DFT results

Al₄AsS₃ [#139], +3.6% axial strain in the [001] direction by HSEsol (remark: without LO-TO splitting) -> ω_max(Γ) 318 cm-1
Pt₃Ba₂ [#166] by LDA -> E_form -0.64 eV per atom